With DFT (PBEsol), we obtain for a neutral Nb interstitial in Nb5Te4 [I4/m] (27-atom cell, Te-rich) a defect formation energy of 4.06 eV.